Calculated properties

[r2SCAN+rVV10] two-dimensional SnTe monolayer with the SnS-type lattice, at +4% biaxial strain, in a form with the polar displacement turned along the zigzag axis, on the polar form's lattice (remark: not checked against measurements): energy relative to the polar form = 33.78 meV per 4-atom cell